Simulation summary

Crystal & Symmetry & Functional & Formation energy [eV per atom] \\
\hline
Al₃AsSb₂ & P3m1 & r2SCAN+D3(BJ)-ATM & -0.31 \\